Computed values

the gas-phase dissociative electron attachment e⁻ + CuCl(PMe3) → Cu(PMe3)⁻ (as loosely held pieces) + Cl was studied in PBE0-D3(BJ)//ωB97X-D3(BJ) (remark: not checked against measurements), where its thermodynamic threshold (T = 0 K) equals 4.57 eV.
Within PBE0-D3(BJ)//ωB97X-D3(BJ), the gas-phase reaction e + InCl₃(OH₂) → InCl₂(OH₂) + Cl⁺ + 2e (remark: not checked against measurements) is found to have a thermodynamic threshold (T = 0 K) of 16.74 eV.
Within B2GP-PLYP-D3(BJ)//ωB97X-D3(BJ), the gas-phase dissociative ionization e⁻ + PH(tBu) → PH + tBu⁺ + 2 e⁻ (remark: not checked against measurements) is found to have a thermodynamic threshold (T = 0 K) of 9.24 eV.
electron-impact cracking of CrF₃ gas to CrF₂⁺ + F + 2e⁻ was studied in PBE0-D3(BJ)//ωB97X-D3(BJ) (remark: not checked against measurements), where its thermodynamic threshold (T = 0 K) equals 14.31 eV.
Within B2GP-PLYP-D3(BJ)//ωB97X-D3(BJ), the gas-phase dissociative ionization e⁻ + VF → V⁺ + F + 2 e⁻ (remark: not checked against measurements) is found to have a thermodynamic threshold (T = 0 K) of 12.15 eV.
the gas-phase dissociative ionization e⁻ + Ta(OEt)5 → Ta(OEt)4⁺ + OEt + 2 e⁻ was studied in r²SCAN-D4//ωB97X-D3(BJ) (remark: not checked against measurements; a structure keeps a stray imaginary mode), where its thermodynamic threshold (T = 0 K) equals 8.60 eV.
the gas-phase dissociative electron attachment e⁻ + InMe(CF3) → InMe + CF3⁻ was studied in r²SCAN-D4//ωB97X-D3(BJ) (remark: not checked against measurements), where its thermodynamic threshold (T = 0 K) equals -0.32 eV.
electron-impact ion-pair formation from gas-phase Mo(CO)₅(PF₃) yielding Mo(CO)₅⁺ and PF₃⁻ was studied in r²SCAN-D4//ωB97X-D3(BJ) (remark: not checked against measurements), where its thermodynamic threshold (T = 0 K) equals 10.25 eV.
Within CCSD(T)//ωB97X-D3(BJ), the gas-phase ion-pair formation e⁻ + InMe2(GeH3) → InMe2⁺ + GeH3⁻ + e⁻ (remark: not checked against measurements) is found to have a thermodynamic threshold (T = 0 K) of 6.89 eV.
Within ωB97M-V//ωB97X-D3(BJ), electron-impact cracking of TiFCl₃ gas to TiCl₃⁺ + F + 2e⁻ (remark: not checked against measurements) is found to have a thermodynamic threshold (T = 0 K) of 14.44 eV.
Within B2GP-PLYP-D3(BJ)//ωB97X-D3(BJ), the gas-phase dissociative ionization e⁻ + WF5(NEt2) → WF4(NEt2) + F⁺ + 2 e⁻ (remark: not checked against measurements) is found to have a thermodynamic threshold (T = 0 K) of 21.89 eV.
the gas-phase dissociative electron attachment e⁻ + SiMeF3 → SiF3⁻ + CH3 was studied in B2GP-PLYP-D3(BJ)//ωB97X-D3(BJ) (remark: not checked against measurements), where its thermodynamic threshold (T = 0 K) equals 1.96 eV.
Within CCSD(T)//ωB97X-D3(BJ), the gas-phase dissociative ionization e⁻ + Si(O)MeCl → Si(O)Me⁺ + Cl + 2 e⁻ (remark: not checked against measurements) is found to have a thermodynamic threshold (T = 0 K) of 12.68 eV.
the gas-phase dissociative electron attachment e⁻ + GaH3(PMe3) → GaH2(PMe3) + H⁻ was studied in PBE0-D3(BJ)//ωB97X-D3(BJ) (remark: not checked against measurements), where its thermodynamic threshold (T = 0 K) equals 2.72 eV.
the reaction SO(OH)₂(g) + e⁻ → S(OH)₂⁺(g) + O⁻(g) + e⁻ (parent molecule: sulfurous acid) was studied in ωB97M-V//ωB97X-D3(BJ) (remark: not checked against measurements), where its thermodynamic threshold (T = 0 K) equals 12.24 eV.
F atom elimination upon electron attachment to isolated CHF₂CF₂CHF₂ yielding CHF₂CF₂CHF⁻ as fragments held weakly together (parent molecule: 1,1,2,2,3,3-hexafluoropropane) was studied in r²SCAN-D4//ωB97X-D3(BJ) (remark: not checked against measurements), where its thermodynamic threshold (T = 0 K) equals 2.52 eV.
the gas-phase dissociative electron attachment e⁻ + SnCl3(dmae) → SnCl3⁻ + dmae (dmae: 2-dimethylaminoethoxo) was studied in ωB97M-V//ωB97X-D3(BJ) (remark: not checked against measurements), where its thermodynamic threshold (T = 0 K) equals -0.36 eV.
dissociative electron ionisation of isolated C₂F₅COF (products: C₂F₅, FCO⁺, 2 e⁻) (parent molecule: pentafluoropropionyl fluoride) was studied in r²SCAN-D4//ωB97X-D3(BJ), where its thermodynamic threshold (T = 0 K) equals 12.92 eV.
Within ωB97M-V//ωB97X-D3(BJ), the dissociative (e,2e) reaction of gas-phase RuI yielding Ru⁺ and atomic I (remark: not checked against measurements; includes a large, rough spin-orbit shift; an atom's spin-orbit lowering may be too small) is found to have a thermodynamic threshold (T = 0 K) of 9.60 eV.
Within PBE0-D3(BJ)//ωB97X-D3(BJ), the gas-phase ion-pair formation e⁻ + Te(OH)(OiPr) → Te(OH)⁻ + OiPr⁺ (rearranged) + e⁻ (remark: not checked against measurements) is found to have a thermodynamic threshold (T = 0 K) of 6.22 eV.
Within B2GP-PLYP-D3(BJ)//ωB97X-D3(BJ), the gas-phase dissociative electron attachment e⁻ + GeMe3(NEt2) → GeMe3⁻ + NEt2 (remark: not checked against measurements) is found to have a thermodynamic threshold (T = 0 K) of 2.08 eV.
Within r²SCAN-D4//ωB97X-D3(BJ), the gas-phase EI fragmentation Ga(O₂CH) + e⁻ → [O₂CH]⁺ (rearrangement ion) + Ga + 2e⁻ (remark: not checked against measurements) is found to have a thermodynamic threshold (T = 0 K) of 12.34 eV.
the gas-phase dissociative electron attachment e⁻ + Ti(NH2)(NMe2) → Ti(NH2)⁻ + NMe2 was studied in CCSD(T)//ωB97X-D3(BJ) (remark: not checked against measurements; a structure keeps a stray imaginary mode), where its thermodynamic threshold (T = 0 K) equals 2.95 eV.
Within ωB97M-V//ωB97X-D3(BJ), the gas-phase reaction e + RuOBr₄ → RuBr₄ + O⁺ + 2e (remark: not checked against measurements) is found to have a thermodynamic threshold (T = 0 K) of 16.80 eV.
the gas-phase ion-pair formation e⁻ + AlH3(NHMe2) → AlH2(NHMe2)⁺ + H⁻ + e⁻ was studied in PBE0-D3(BJ)//ωB97X-D3(BJ) (remark: not checked against measurements), where its thermodynamic threshold (T = 0 K) equals 8.35 eV.
the gas-phase dissociative electron attachment e⁻ + Mg(OH)(OtBu) → Mg(OtBu)⁻ + OH was studied in PBE0-D3(BJ)//ωB97X-D3(BJ) (remark: not checked against measurements), where its thermodynamic threshold (T = 0 K) equals 3.15 eV.
the gas-phase dissociative electron attachment e⁻ + V(iPr)Cl3 → VCl3 + iPr⁻ was studied in B2GP-PLYP-D3(BJ)//ωB97X-D3(BJ) (remark: not checked against measurements; spin-contaminated), where its thermodynamic threshold (T = 0 K) equals 1.88 eV.
electron-impact ion-pair formation from gas-phase Sb(OH)₃ yielding Sb(OH)₂⁺ and OH⁻ was studied in CCSD(T)//ωB97X-D3(BJ) (remark: not checked against measurements), where its thermodynamic threshold (T = 0 K) equals 9.51 eV.
Within ωB97M-V//ωB97X-D3(BJ), dissociative electron ionisation of isolated TiF₂(OH) (products: TiF₂, OH⁺, 2 e⁻) (remark: not checked against measurements) is found to have a thermodynamic threshold (T = 0 K) of 18.10 eV.
the gas-phase electron-impact dissociative ionization e + MnCl(CO) → MnCl⁺ + CO + 2e was studied in r²SCAN-D4//ωB97X-D3(BJ) (remark: not checked against measurements), where its thermodynamic threshold (T = 0 K) equals 8.89 eV.
the gas-phase dissociative ionization e⁻ + GeCl2(OMe) → GeCl2 + OCH3⁺ (rearranged) + 2 e⁻ was studied in PBE0-D3(BJ)//ωB97X-D3(BJ) (remark: not checked against measurements), where its thermodynamic threshold (T = 0 K) equals 8.98 eV.
the gas-phase ion-pair formation e⁻ + dmamp → CH2NMe2⁻ + Me2CO⁺ + e⁻ (parent molecule: 1-dimethylamino-2-methyl-2-propoxyl radical) was studied in B2GP-PLYP-D3(BJ)//ωB97X-D3(BJ) (remark: not checked against measurements), where its thermodynamic threshold (T = 0 K) equals 9.55 eV.